Calculated properties

Compound, Symmetry, Case, Functional, Lowest zone-centre optic mode frequency (negative when imaginary) [cm^-1]
tetragonal K₂CdCl₂Br₂, #139, in the unit cell of Rb₂CdCl₂Br₂, PBE0, 24.94
trigonal SnGePb₆, #156, -, r²SCAN, 11.46